Calculated properties

compound, space group, system, method, remark, result
MoSi2, I4/mmm, Au_Mo, optB86b-vdW on r2SCAN geometries, not checked against measurements; may not be converged with the cell's size, dissolution energy of Au with elemental bulk Au and Mo as reference states 3.78 eV
TaSi2, P6222, Au on Ta's site, PBEsol on r2SCAN geometries, not checked against measurements, dissolution energy of Au with elemental bulk Au and Ta as reference states 3.57 eV
an extra Pb atom in amorphous Al2O3, -, "charge +4, Fermi level at mid-gap, mean over cells' lowest sites", HSE06 on r2SCAN geometries, not checked against measurements; a learned potential made the glass, solution energy referenced to the isolated Pb atom 3.51 eV
TiSi2, Fddd, "V_Ti–Br complex, 4 Ti and 10 Si around Br, one Si hop giving V_Si + Si_Ti, vacancy E_f included, Br uptake from HBr with H2 evolution, removed Ti relative to its elemental phase", r2SCAN, not checked against measurements, energy of solution ΔE_sol (ZPE not included) 6.14 eV; zero-point-corrected energy of solution ΔE_sol 6.14 eV
amorphous Si:H at 10 at.% H concentration (cell composition H12Si108), -, "one CO2 molecule, lowest-energy solute site in one amorphous cell, centred 2.8 Å from the nearest atom of the solute-free host, minimum solute–host separation r(O–Si) = 2.87 Å", rev-vdW-DF2 on r2SCAN+rVV10 geometries, "not checked against measurements; a learned potential made the glass; for the intact gas, which may also react with the glass", "solution energy E_sol (gas-phase reference, negative = bound) 0.57 eV"
TaN, P-6m2, Al_i, r2SCAN, not checked against measurements, solution energy of Al relative to bulk Al 9.62 eV
W2C, P-31m, "Ti_W, rich limits from the elemental reference phases or the onset of spontaneous vacancy formation, neglecting secondary compound phases", RPBE on r2SCAN geometries, not checked against measurements, dissolution energy of Ti from bulk Ti (W-rich) -1.84 eV; dissolution energy of Ti from bulk Ti (C-rich) -1.89 eV
NbC, Fm-3m, Co_i, r2SCAN, not checked against measurements, solution energy of Co relative to bulk Co 3.81 eV